r²SCAN+rVV10 gives the reaction CH3* → CH3(g) (desorption of a radical) at a surface In atom on otherwise clean InAs(110) (a neighbouring As bears nothing, 1.57 nm² cell) a d_In-C of the breaking bond, before rupture of 2.17 Å.